Computed values

Within Stillinger-Weber (force field), Zn4SeS2Te (space group Cm) (+2.4% uniaxial strain along [100]) is found to have an energy relative to the unstrained cell of 3.681 meV/atom and a uniaxial stress, positive in tension of 2.157 GPa. monoclinic ordered Cs0.2K0.4Rb0.4F (space group #12) (-3% strain along the [001] axis, no transverse cell relaxation) was studied in r2SCAN+D3(BJ)-ATM, where its energy relative to the unstrained cell equals 2.700 meV/atom and its uniaxial stress, positive in tension equals -1.352 GPa. orthorhombic ordered Sn0.5Si0.5O2 (space group #65) (+2% uniaxial strain parallel to [001]) was studied in PBEsol, where its energy relative to the unstrained cell equals 4.333 meV/atom and its uniaxial stress, positive in tension equals 6.963 GPa. rhombohedral Li4SrSb2 (space group #166) (sheared by +1.5% between the [1-100] and [0001] axes) was studied in PBEsol, where its energy relative to the unstrained cell equals 0.317 meV/atom and its shear stress equals 0.300 GPa. tetragonal Ga2At3 (space group #141) ((110)-plane biaxial strain: +1.5%) was studied in LDA, where its energy relative to the unstrained cell equals 1.576 meV/atom and its mean in-plane stress, positive in tension equals 0.464 GPa. Within HSE06, rhombohedral V6Mo (space group #148) ((0001)-plane biaxial strain: -3%) (remark: doubtful) is found to have an energy relative to the unstrained cell of -9.696 meV/atom. Within PBEsol, orthorhombic ordered Cs0.5Rb0.5LiZnO2 (space group #21) (-2% uniaxial strain parallel to [001]) is found to have an energy relative to the unstrained cell of 2.070 meV/atom and a uniaxial stress, positive in tension of -2.316 GPa. Within r²SCAN, Cs2SrF4 (space group I4/mmm) (+1% biaxial strain in the (001) plane, other dimensions held) is found to have an energy relative to the unstrained cell of 1.216 meV/atom and a mean in-plane stress, positive in tension of 0.792 GPa.